Calculated properties

At the r2SCAN ΔSCF level, the complex formed by calcium at the gallium position and lithium in an interstitial position in GaN (charge 0, atom: Li with 3 N at 1.85 to 1.94 Å and 6 Ga at 2.26 to 2.44 Å, part of the defect) (remark: such values missed their lab check, which had only other elements) shows a Li 1s core-level binding energy shift relative to substitutional Li on the Ga site in charge state -2 of 3.06 eV, a Li 1s BE shift due to initial-state effects, relative to the Li-on-Ga defect at q = -2 of 3.56 eV and a final-state component of the Li 1s CLS (vs. Li_Ga with q = -2) of -0.50 eV.
At the PBEsol ΔSCF on r2SCAN geometries level, the complex formed by yttrium at the hafnium position and lithium in an interstitial position in monoclinic HfO2 (charge 0, atom: Li with 5 O at 1.82 to 2.15 Å and 3 Hf at 2.43 to 2.85 Å, part of the defect) (remark: such values missed their lab check, which had only other elements) shows a Li 1s core-level binding energy shift relative to substitutional Li on the Hf site in charge state -3 of 0.72 eV.